Q: What does HSE06 on r²SCAN geometries give for an In atom (bonded to 5 O; to 4 O without the defect; 2.91 Å from the defect) at interstitial H (charge -1; as a hydroxyl; nearest metals Zn at 2.4 Å, Zn at 2.4 Å, In at 2.6 Å, Zn at 2.7 Å and In at 2.9 Å) in amorphous In-Zn-O with In:Zn = 1:5 (remark: such values missed their lab check, which had only other elements; a learned potential made the glass; it may ionize in a larger cell; metals trap two of the electrons, and in HSE06 such forms are almost never as stable as charge +1; the sign means little, as η is near 1)?
A: The ¹¹⁵In quadrupolar coupling constant C_Q is 259 MHz.

Task: estimate the PBEsol on HSE06 geometries result for a complex of an indium substitutional on gallium and a lithium substitutional on gallium in β-Ga$_{2}$O$_{3}$ (charge -1, spin 1/2, on the Ga site with 4 O at a mean 1.84 Å and the Ga site with 6 O at a mean 2.00 Å, about C1 symmetry, nucleus: Li with 4 O at 1.83 to 2.00 Å, part of the defect, 2.0 Å from the atom with the most spin).
Answer: ⁷Li isotropic hyperfine coupling constant -2.81 MHz, dipolar HFCC A$_{dip}$ of ⁷Li (A∥ = A$_{iso}$ + 2A_dip) 1.74 MHz, ⁷Li quadrupolar coupling constant C$_{Q}$ -0.15 MHz and spin density integrated over the atom's Voronoi cell -0.003 electrons

Q: What does RPBE on r²SCAN geometries give for vacancy-mediated migration of rhenium in Ni$_{2}$Si (Pnma) (replacing nickel, paired with a nickel vacancy, b the shortest and c the longest axis) (remark: not checked against measurements)?
A: The solute–vacancy binding energy (positive = attractive) is 0.11 eV.

Q: What does HSE06 on r²SCAN+rVV10 geometries give for HfO$_{2}$:Nd (Pca2₁, 6.25% cation-site substitution, 1.56% of O sites vacant for charge balance) ((111) film, in-plane biaxial strain -2%, a single quasi-random Hf$_{30}$Nd$_{2}$O$_{63}$ configuration) (remark: not checked against measurements; 4f levels left out)?
A: The computed bandgap energy (counting any defect levels) is 5.26 eV.

Task: estimate the LDA on r²SCAN+rVV10 geometries result for (0001)-oriented wurtzite-type AlN between Ru(0001) electrodes at zero bias (16 cation planes, hcp Ru clamped to the film's in-plane lattice parameter, abrupt single-domain supercell) (remark: not checked against measurements; sensitive to the k-mesh).
Answer: out-of-plane electric field in the film (negative when opposite to the polarization) 0.4 MV/cm

Task: estimate the RPBE//r²SCAN+rVV10 result for the reaction 1/2 Br2(g) → Br(surface) on Mo(100) surface carrying 15.2 adsorbed bromine atoms per nm², with no termination before adsorption (periodic surface cell, 0.79 nm² in area) (remark: r2SCAN+rVV10 missed its lab check; a rebuilt layer, which a real surface needn't reach; its electronic state is in doubt; r2SCAN+rVV10's magnetism here may be an artefact).
Answer: coverage-averaged reaction energy, 0 → this coverage -1.30 eV and average reaction energy from 10.1 per nm² to this coverage -0.30 eV

Task: estimate the HSE06 result for O substituted for the threefold-coordinated As of a dangling bond backed by three Ga, near the HfO$_{2}$/GaAs(110) interface (1.1 Å into the GaAs from interface 2, lower (110) face of GaAs against HfO$_{2}$) (remark: one site in one model; this method missed its lab check).
Answer: isotropic 69Ga hyperfine splitting constant of the atom bearing the most spin density, in the -1 charge state 1798.6 MHz

Task: estimate the optB88-vdW//rev-vdW-DF2 result for the reaction Ir(C2H4)2(acac)* → Ir(C2H4)(acac)* + C2H4* on Ir(211) precovered with 2.2 Si per nm² (1.82 nm² cell, acac: acetylacetonate) (remark: the same calculation in rev-vdW-DF2 missed its lab check on clean surfaces' barriers; only an estimate, as no saddle converged).
Answer: E$_{a}$,app (from the gas-phase reactant) -2.97 eV